Simulation summary

formula  system  theory  remark  result
alpha-cristobalite SiO2 (101) surface, single silanol coverage 4.9 /nm²  reaction O-SiHCl2* + H2O → O-SiHCl(OH)* + HCl (co-reactant's ligand exchange; following O-H* + SiHCl3 → O-SiHCl2* + HCl; the grafted Si is bonded to one O of the surface), 1.63 nm² cell  HSE06-D3(BJ)//r2SCAN+rVV10  not checked against measurements  adsorption energy of the reactant before it reacts (negative values mean binding) -0.67 eV; reaction energy ΔE, separated reactants → separated products -0.33 eV; product-complex energy relative to the separated reactants (products adsorbed, not yet desorbed) -0.70 eV; E_des of the gaseous product 0.37 eV
otherwise Br-passivated Si(001)-2×1 surface  reaction SiH4(g) → SiH3* + H* (dissociative adsorption) at the two atoms of one dimer (bare Si and bare Si), 2.36 nm² cell  HSE06-D3(BJ)//r2SCAN+rVV10  not checked against measurements  adsorption energy of the reactant before it reacts (negative values mean binding) -0.69 eV; reaction energy from separated reactants to product -2.49 eV